Crystal  Case  Functional  Remark  Mean In 1s core-level binding-energy shift in the initial-state approximation for the 15 sites bonded to 5 O, with respect to the mean of all In sites [eV]  Mean In 1s core-level binding-energy shift in the initial-state approximation for the 20 sites bonded to 6 O, with respect to the mean of all In sites [eV]
amorphous In-Ga-Zn oxide (In:Ga:Zn = 2:1:1)  36 In atoms, defect-free, quenched sample 3  r2SCAN meta-GGA  not checked against measurements; a learned potential made the glass  0.12  -0.09